Computed values

TaSSe (space group P63mc, No. 186), at p = 1 GPa by r2SCAN+D3(BJ) => electronic density of states near the Fermi level (within about 0.2 eV) 0.780 states/eV per atom
Sr2RuBiO6 (space group P4/mmm) by PBE => electronic density of states near the Fermi level (within about 0.2 eV) 0.359 states/eV per atom, near-E_F spin polarization -62.03 %
SrMn2BiO6 (space group I4mm, No. 107), uniaxial strain ε = -2.4% along [100] by PBEsol => electronic density of states near the Fermi level (within about 0.2 eV) 0.129 states/eV per atom, near-E_F spin polarization 83.26 %, maximum local spin moment 2.769 μB, strain energy 4.990 meV/atom, tension-positive uniaxial stress -6.016 GPa
Fe4Ni (space group I4/mmm, No. 139) by LDA => electronic density of states near the Fermi level (within about 0.2 eV) 1.280 states/eV per atom, near-E_F spin polarization -44.19 %, maximum local spin moment 2.586 μB